{"formula": "SiGe", "sg": "Cm", "xc": "DFT-PBEsol", "remark": "doubtful", "electron effective mass [m_0]": 0.26}
{"formula": "Y2Al3B3N8", "sg": "Pm", "case": "on the lattice of In2Al3B3N8", "xc": "LAK", "electron effective mass [m_0]": 1.35}
{"formula": "InGaS2", "sg": "P-6m2", "xc": "PBE+D3(BJ)", "electron effective mass [m_0]": 0.16}
{"formula": "GeSiO4", "sg": "C2", "case": "-0.75% uniaxial strain along [100]", "xc": "DFT-PBE", "electron effective mass [m_0]": 0.60}
{"formula": "TaNbV2O10", "sg": "Pm", "case": "at 5 GPa", "xc": "DFT-PBE", "remark": "doubtful", "electron effective mass [m_0]": 1.74}
{"formula": "Al3GaP4", "sg": "P-43m", "case": "+1.6% biaxial strain in the (111) plane", "xc": "DFT-PBEsol", "remark": "doubtful", "electron effective mass [m_0]": 0.46}
{"formula": "alpha-HgS", "case": "-1.5% biaxial strain in the (10-10) plane", "xc": "PBE+D3(BJ)", "electron effective mass [m_0]": 0.69, "measured": "unstrained HgS (β, F-43m): electron mass 0.028 m_e"}
{"formula": "ScAlN2", "sg": "P3m1", "case": "at 15 GPa", "xc": "DFT-PBEsol", "electron effective mass [m_0]": 0.49}
{"formula": "SnGeSi10", "sg": "Cm", "xc": "DFT-PBEsol", "remark": "doubtful: the gap is so narrow that the bands may be inverted", "electron effective mass [m_0]": 0.30}
{"formula": "Mo4S5Se3", "sg": "Pm", "case": "-0.8% biaxial strain in the (001) plane", "xc": "GFN1-xTB (tight binding)", "electron effective mass [m_0]": 0.94}
{"formula": "CsScSeTe", "sg": "Fmmm", "xc": "DFT-PBEsol", "electron effective mass [m_0]": 0.85}
{"formula": "Ba2HfPbO6", "sg": "P4/mmm", "case": "+1.5% biaxial strain in the (001) plane", "xc": "DFT-PBEsol", "electron effective mass [m_0]": 0.19}
{"formula": "Sc5SbSe4Te5", "sg": "Cm", "xc": "DFT (LDA)", "remark": "doubtful: the gap is so narrow that the bands may be inverted", "electron effective mass [m_0]": 0.53}
{"formula": "Y2ZrO5", "sg": "Pnma", "case": "+1% uniaxial strain along [001]", "xc": "DFT-PBEsol", "electron effective mass [m_0]": 0.56}
{"formula": "Na3AlCSe", "sg": "Ima2", "case": "+2% biaxial strain in the (001) plane, other dimensions held", "xc": "WC", "electron effective mass [m_0]": 0.16}
{"formula": "HfSi7C8", "sg": "P3m1", "xc": "DFT-PBE", "electron effective mass [m_0]": 1.06}
{"formula": "Mg3SSeTe", "sg": "P3m1", "case": "at 1 GPa", "xc": "DFT-PBE", "electron effective mass [m_0]": 0.22}
{"formula": "Mg2PtO4", "sg": "Imma", "case": "-2.25% uniaxial strain along [001], other dimensions held", "xc": "DFT (LDA)", "electron effective mass [m_0]": 0.74}
{"formula": "NaPF6", "sg": "Fm-3m", "xc": "AM05", "electron effective mass [m_0]": 0.70}
{"formula": "t-Se", "xc": "DFT (LDA)", "electron effective mass [m_0]": 0.08}
{"formula": "Ga2B2N3As", "sg": "Pmm2", "xc": "rVV10", "electron effective mass [m_0]": 0.35}
{"formula": "pyrochlore Lu2Ti2O7", "sg": "Fd-3m", "xc": "vdW-DF2", "electron effective mass [m_0]": 1.08}
{"formula": "Hf5SiN8", "sg": "R-3m", "xc": "DFT-PBEsol", "electron effective mass [m_0]": 0.33}
{"formula": "Au3TaS2Te2", "sg": "Cmm2", "case": "-2.4% biaxial strain in the (010) plane, other dimensions held", "xc": "DFT (r2SCAN)", "electron effective mass [m_0]": 0.28}